Calculated properties

DFT-LDA gives a nanosheet of ordered In0.5Ga0.5Se (space group R3m, no. 160) (1-layer) (remark: doubtful) an E_vac − E_VBM of 6.23 eV. GGA-PBE predicts that L12 Fe3Ga has a magnetic moment of 1.75 μ_B/atom. vdW-DF-C09 gives AlCu (space group P-6m2, no. 187) (remark: doubtful) an electronic DOS in a window of about ±0.4 eV centered on the Fermi energy of 0.235 states/eV per atom. GGA-PBE gives the (010) surface of HfZrO4 (space group Pmmn) (3.6 Å film) an E_vac − E_VBM of 6.31 eV. DFT-LDA gives an YAl2Ge2(11-20) slab (space group P-3m1, no. 164) (8.5 Å thin film) a work function φ of 4.13 eV. GGA-PBEsol gives a SnSSe(1 1 0) slab (space group I4_1md, no. 109) (5.3 Å thin film) a specific surface energy of 0.34 J/m². MACE-MPA-0 (machine-learned potential) gives Na8TeSeO10 (space group P1, no. 1) (remark: doubtful: the cell and its end members may not have kept one structure) an excess enthalpy over a mechanical mixture of P-1 Na4TeO5 and P-1 Na4SeO5 of 9.631 meV per atom. revTPSS gives chalcopyrite copper aluminum sulfide a calculated largest energy gap near the Fermi level of 1.941 eV and a calculated electronic gap between occupied and empty levels of 1.941 eV. Measurements on it find a band gap of 3.5 eV (chalcopyrite, 298 K). rVV10 predicts that a nanosheet of orthorhombic copper(II) telluride (1-layer) (remark: doubtful) has a work function φ of 4.70 eV. optB88-vdW gives NbWS2Se2 (space group P-6m2, no. 187) (remark: doubtful) an electronic DOS in a window of about ±0.4 eV centered on the Fermi energy of 0.402 states/eV per atom. GGA-PBE gives WC-type molybdenum mononitride (space group P-6m2, no. 187) an electronic DOS in a window of about ±0.2 eV centered on the Fermi energy of 0.559 states/eV per atom and an average band velocity magnitude at E_F of 6.146 10⁵ m/s. DFT-LDA predicts that the (110) surface of anatase TiO2 (space group I41/amd) (4.0 Å film) has a specific surface energy of 1.88 J/m². Measurements on TiO2 (anatase, I41/amd) find a mean surface energy of 0.74 J/m² (anhydrous surface). PBE+D3(BJ) predicts that a nanosheet of 4H-tin(IV) sulfide (2L) has a mean nearest-neighbor separation of 2.580 Å, a height difference Δz between the highest and lowest atoms of 8.820 Å and a mean spacing of neighbouring layers of 5.857 Å. MACE-MPA-0 (machine-learned potential) predicts that ZrNb2CN2 (space group I4/mmm, no. 139) has a G_H of 58.43 GPa, an isotropic Young's modulus in the Voigt–Reuss–Hill (VRH) scheme of 164.3 GPa, a C11 of 445.3 GPa, a C12 of 270.2 GPa, a C13 of 159.0 GPa and a C33 of 553.5 GPa. GGA-PBEsol predicts that a HfMnGe(10-10) slab (space group P-62m, no. 189) (5.7 Å thin film) has a magnetic moment of 0.73 μ_B/atom. PET-OMat-S+D3(BJ) (machine-learned potential) predicts that a neutral arsenic antisite on the aluminum site (As_Al) (site 1 of 2) in ordered Ga0.5Al0.5As (space group Cm, no. 8) (-0.8% biaxial strain in the (100) plane (hexagonal {0001}), 32-atom supercell, referenced to the pure elements) has an energy of formation of 2.16 eV. GGA-PBE predicts that arsenic-site tin (Sn_As) (3-fold site) in RbLaAl2As2 (space group Pm, no. 6) (on 1 of 8 sublattice sites) has a lattice parameter a of 5.628 Å, a b of 4.114 Å, a unit cell dimension c of 8.973 Å, an avg. dopant–NN distance (3 neighbors) of 2.836 Å and a volumetric strain based on volume per atom of 1.120 %. GGA-PBE gives a neutral Al vacancy (4-fold site) in LuAlO3 (space group Cm) (30-atom cell) (remark: doubtful) a total spin magnetic moment of the cell of 1.969 μ_B and a highest spin moment of any atom of 0.448 μ_B. GGA-PBE gives palladium diphosphide (space group C2/c, no. 15) a heat of formation of -0.46 eV per atom. rev-vdW-DF2 predicts that iron-site zinc (Zn_Fe) in CdI2-type ferrous iodide (on 1 of 8 sublattice sites) has a lattice parameter a of 3.984 Å, a unit cell dimension c of 6.619 Å, an avg. dopant–NN distance (6 neighbors) of 2.832 Å and a volumetric strain based on volume per atom of 1.162 %. r2SCAN meta-GGA predicts that Al4B4N7As (space group Pm, no. 6) has an electronic DOS in a window of about ±0.4 eV centered on the Fermi energy of 0.047 states/eV per atom. GGA-PBEsol predicts that a TiNbO4(1 0 0) slab (space group Cmmm, no. 65) (10.0 Å thin film) has an electronic DOS in a window of about ±0.2 eV centered on the Fermi energy of 0.455 states/eV per atom. r2SCAN meta-GGA gives an antifluorite rubidium sulphide(1 1 1) slab (4.5 Å thin film) a specific surface energy of 0.18 J/m². r2SCAN meta-GGA gives oxygen-site phosphorus (P_O) (4-fold site) in hexagonal lanthana (doped with 5.56% phosphorus) a total spin magnetic moment of the cell of 1 μ_B and a highest spin moment of any atom of 0.451 μ_B. GGA-PBE gives a CrB-type nickel monoboride(0 0 1) slab (7.4 Å thin film) a calculated band gap E_g of 0.00 eV. In the lab, bulk NiB (Cmcm) shows a band gap of 0 eV (metallic, no gap). rev-vdW-DF2 gives the (001) surface of CrB (space group Cmcm) (7.2 Å film) a work function φ of 5.00 eV. Measurements on CrB (Cmcm) find a work function of 3 eV (thermionic emission). SevenNet-l3i5+D3(BJ) (machine-learned potential) gives a neutral strontium vacancy (V_Sr) in cubic STO (space group Pm-3m, no. 221) (relative to the pure elements, supercell of 40 atoms) an energy of formation of 8.84 eV. r2SCAN meta-GGA predicts that a GaAlNAs(11-20) slab (space group P3m1, no. 156) (7.1 Å thin film) (remark: doubtful: it includes the strain energy of another functional's geometry) has a specific surface energy of 0.19 J/m². HSE06@PBE gives a wurtzite Si0.5Ge0.5(11-20) slab (slab thickness 7.9 Å, H-passivated) an E_vac − E_VBM of 5.16 eV. rev-vdW-DF2 gives SrAl3Ga (space group I-4m2, no. 119) (remark: doubtful: it includes the strain energy of another functional's geometry) an excess enthalpy over a mechanical mixture of I4/mmm SrAl4 and I4/mmm SrGa4 of 7.677 meV per atom. GGA-PBEsol gives MgCdZnO3 (space group Cm, no. 8) (remark: doubtful) a hole effective mass (harmonic mean over directions) of 0.562 mₑ. GGA-PBEsol gives a neutral Sn vacancy in Sn2Si3Ge5 (space group C2) (30-atom cell) an average outward breathing displacement of the defect's nearest neighbours of -0.465 Å and a largest host-atom relaxation distance of 0.566 Å.